Computed values

Q: What does DFT (r2SCAN) give for MgAl₆GeP₈(011) surface in Pm (remark: may be polar)?
A: The surface energy is 0.9 J/m².

Task: estimate the derived from HSE06, and from the study of doping limits (r²SCAN+rVV10, against HSE06's band edges) result for LiCu₄Mg₉BeAl₅Te₂₀ in I4̄.
Answer: span between the two doping limits 0.52 eV

Q: What does GW (G₀W₀@r²SCAN) give for Ti₈Ge₁₆O₄₇Se in P1 (start: r²SCAN)?
A: The calculated band gap is 4.5 eV.

Q: What does DFT (r2SCAN) give for Zr₄Pt₂C₃ in P3̄m1?
A: The shear modulus is 81 GPa and the Young's modulus is 212 GPa.

Task: estimate the DFT (r2SCAN) result for Zr₃Hg₂CN in R3m.
Answer: volume 17 Å³ per atom

Task: estimate the r²SCAN+U+rVV10 result for Cu₂Si₂O₅ in C2.
Answer: energy of formation -2.2 eV per atom

Task: estimate the DFT (r2SCAN) result for RePtAg in P4/nmm (no spin).
Answer: calculated band gap 0.0 eV

Q: What does r²SCAN+rVV10 give for BaAc2GeSe2 in Pmma?
A: The bulk modulus is 52 GPa.